DFT results

Task: estimate the HSE06 result for In vacancy in AgZnInTe3 in Cm (remark: further charges may be stable).
Answer: transition level above valence band (-2/-3) 0.68 eV and transition level below conduction band (-2/-3) 0.34 eV

Task: estimate the HSE06 result for substitutional magnesium on the indium site in monoclinic Cu$_3$In$_2$GaSe$_6$ in C2 (at (0, 0.5, 0), Wyckoff 2a).
Answer: transition level above valence band (0/-1) 0.04 eV and transition level below conduction band (0/-1) 0.91 eV